## wurtzite AlN (P63mc), O on N's site next to Zn on Al's site, in its lowest form at each charge
HSE results
remark: not checked against measurements
lowest principal value of the elastic dipole (positive if it expands the crystal) (charge +1, Fermi level at the valence band top): 1.6 eV
middle principal value of the elastic dipole (positive if it expands the crystal) (charge +1, Fermi level at the valence band top): 2.7 eV
highest principal value of the elastic dipole (positive if it expands the crystal) (charge +1, Fermi level at the valence band top): 6.7 eV

## amorphous InGaZnO4, Ga atom (bonded to 5 O at 1.85 to 2.02 Å), defect-free, quenched sample 6
r²SCAN results
remark: such values missed their lab check; a learned potential made the glass
quadrupole coupling C_Q of ⁷¹Ga: -8.2 MHz
field-gradient asymmetry η: 0.46